Computed values

crystal; space group; case; functional; theoretical minimum direct band gap [eV]
HgZn3SSe3; No. 8; under biaxial strain of -1.2% in the (001) plane; r²SCAN; 1.012
Y2ScInN4; Pmm2; -; HSE06; 1.839